First-principles data

According to r²SCAN+rVV10, the 121Sb Mössbauer spectrum of Mg3Sb2 (Ia-3) has an average Mössbauer isomer shift (IS) referenced to InSb of 1.71 mm/s.
According to r²SCAN+rVV10, the 121Sb Mössbauer spectrum of BaGaSb3 (Cc) has an average Mössbauer isomer shift (IS) referenced to InSb of -1.16 mm/s.